## Ru3Ti2Ta (space group P4/mmm)
revTPSS results
remark: doubtful: it includes the strain energy of another functional's geometry
formation energy: -0.63 eV/atom

## ordered KBr0.75Cl0.25 (space group Imm2)
MS0 results
formation energy: -1.94 eV/atom

## Mo3W4Nb2 (space group P-3m1)
HSE06 results
remark: doubtful: it includes the strain energy of another functional's geometry
formation energy: -0.05 eV/atom

## Pb2Si3 (space group R-3m)
LDA results
formation energy: 0.32 eV/atom

## GaCa2Sr (space group P4mm)
r2SCAN results
formation energy: -0.23 eV/atom

## Ru2TaMg (space group P4/mmm)
MACE-MPA-0 (machine-learned potential) results
formation energy: -0.36 eV/atom

## Ag3PtSc4 (space group P4/mmm)
r2SCAN+SOC results
formation energy: -0.55 eV/atom

## FeCrV4Nb6 (space group C2/m)
HSE06 results
formation energy: 0.18 eV/atom